First-principles data

We ran r2SCAN on Sc2Re (No. 140) and found that its ρ_calc is 7.42 g/cm3, its cohesive energy is 5.27 eV per atom and its density of states at the Fermi level is 0.862 per eV per atom.

When TiSnWO7 (No. 2) is calculated with r2SCAN, the enthalpy of formation is -2.5 eV per atom.

When Ba2Sr(BO3)2 (No. 12) is calculated with r2SCAN, the elastic shear modulus is 34 GPa and the modulus of elasticity in tension is 90 GPa.

We ran HSE06 on Na10Ni7Al12O36 (No. 12) and found that its V/N is 10 A^3/atom.

When NiTiTe4 (No. 164) is calculated with r2SCAN+rVV10, the enthalpy of formation is -0.5 eV per atom.

We ran r2SCAN on a (101)-oriented surface of tripotassium vanadate (No. 121) and found that its surface energy γ is 0.2 J/m^2.

When LaMo3N5 (Cmcm) is calculated with r2SCAN, the magnetic moment per atom is 0.0 μB per atom.

When cobalt diphosphide (No. 14) is calculated with r2SCAN, the enthalpy of formation is -0.5 eV per atom.

When Cu2SiO4 (No. 141) is calculated with a test of r2SCAN+U's magnetic order (no splitting calculated) (remark: not an altermagnet), the HSE06-calculated average altermagnetic (AM) splitting of opposite-spin bands is 0.000 eV.

When Cu2Be (No. 225) is calculated with r2SCAN, the elastic shear modulus is 52 GPa and the modulus of elasticity in tension is 140 GPa.

We ran r2SCAN+U on Sr2CrTiO6 (No. 225) and found that its maximum on-site magnetic moment is 1.64 μB, its magnetisation μ_0M is 0.00 T and its energy of the lowest non-ferromagnetic order relative to the ferromagnetic state is -22 meV per magnetic atom.

When Ba2YBiO6 (C2/m) is calculated with r2SCAN+rVV10, the magnetic moment per atom is 0.0 μB per atom.

When CaW2O6 (Pmn21) is calculated with r2SCAN+U, the V/N is 13 A^3/atom.

When the (10-12) surface of NiAs-type MnSb (P63/mmc) is calculated with r2SCAN, the surface energy γ is 0.7 J/m^2.

We ran r2SCAN+rVV10 on In5BiSe (No. 150) and found that its ρ_calc is 7.01 g/cm3, its energy relative to the most stable decomposition products is 84 meV/atom, its cohesive energy is 2.75 eV per atom and its density of states at the Fermi level is 0.35 per eV per atom.

We ran r2SCAN on PbGe2O6 (P-31m) and found that its theoretical minimum direct band gap is 0.72 eV.

We ran r2SCAN on TiCrSn4 (No. 22) and found that its elastic shear modulus is 34 GPa and its modulus of elasticity in tension is 87 GPa.

When Y2Mo3N6 (No. 60) is calculated with r2SCAN, the enthalpy of formation is -1.2 eV per atom.

When CaBi2ZrS6 (No. 11) is calculated with r2SCAN, the theoretical minimum direct band gap is 1.54 eV.

When Sr3NiO4 (Pmmm) is calculated with r2SCAN+U, the V/N is 15 A^3/atom.

We ran r2SCAN on AgCd2(PO4)2 (No. 108) and found that its magnetic moment per atom is 0.0 μB per atom.

When Ca3RuInP4 (No. 11) is calculated with r2SCAN, the ρ_calc is 3.88 g/cm3, the energy relative to the most stable decomposition products is 167 meV/atom, the cohesive energy is 4.08 eV per atom and the density of states at the Fermi level is 0.26 per eV per atom.

When a (10-11)-oriented surface of niobium sesquioxide (No. 167) is calculated with r2SCAN, the surface energy γ is 0.8 J/m^2.

We ran r2SCAN on NaMnMoO4F (No. 15) and found that its maximum on-site magnetic moment is 4.06 μB, its magnetisation μ_0M is 0.00 T and its energy of the lowest non-ferromagnetic order relative to the ferromagnetic state is -38 meV per magnetic atom.

When Mn2TiSi (No. 225) (u: 9.2, double counting: fixed, bands: r2scan, kelvin: 600) is calculated with r2SCAN+DMFT at 600 K with U = 9.2 eV and a fixed double counting, paramagnetic, the theoretical paramagnetic-phase band gap from dynamical mean-field theory is 0.0 eV, the largest screened local moment along one axis from paramagnetic DMFT is 0.80 μB and the highest DMFT-calculated instantaneous local moment along the quantization axis is 2.03 μB.

We ran r2SCAN on Ti3MnC4 (Cmmm) and found that its ρ_calc is 5.25 g/cm3, its energy relative to the most stable decomposition products is 80 meV/atom, its cohesive energy is 6.64 eV per atom and its density of states at the Fermi level is 0.07 per eV per atom.

When Lu2FeRuC2 (No. 47) is calculated with r2SCAN, the maximum on-site magnetic moment is 1.75 μB, the magnetisation μ_0M is 0.00 T, the magnitude of the spin polarisation P at the Fermi energy is 0.00 % and the energy of the lowest non-ferromagnetic order relative to the ferromagnetic state is -107.4 meV per magnetic atom.

When Sr3PbTe4 (No. 221) is calculated with HSE06 with spin-orbit coupling, the difference between the direct and fundamental band gaps (HSE06+SOC) is 0.02 eV and the HSE06 energy gap without minus with spin-orbit interaction is 1.19 eV.

When NaMoRe2O6 (No. 2) is calculated with r2SCAN, the enthalpy of formation is -1.8 eV per atom.

When ZnInHfN3 (No. 166) is calculated with r2SCAN, the enthalpy of formation is -0.7 eV per atom.

When Sr3Al8 (I4/mmm) is calculated with r2SCAN, the ρ_calc is 2.96 g/cm3, the cohesive energy is 3.37 eV per atom and the density of states at the Fermi level is 0.244 per eV per atom.

When a (111)-oriented surface of La7Bi2Br6 (No. 225) is calculated with r2SCAN, the surface energy γ is 0.5 J/m^2.